Within DFT-r2SCAN, a (010) film of MgIn3Sn2 (about 14 Å thick (on the ordered crystal's own axes), with Ge for the outermost Sn) is found to have a calculated energy band gap of 0.00 eV.